HSE06 ΔSCF on r2SCAN+rVV10 geometries run on bare (-111) surface of monoclinic ZrO2, surface Zr atom (bonded to 6 O, and to N of the adsorbate; 0.8 Å below the adsorbate-free surface's top heavy atom) beside intact adsorbed SiMe3(NMe2), coverage = 0.75/nm2 (remark: its lab check passed, but had no case like this; its calibration, in a metal, may not carry over; less sure for a transition metal in a compound) finished: BE(Zr 3d5/2) relative to E_vac of the surface prior to adsorption (single-line experimental calibration) = 186.65 eV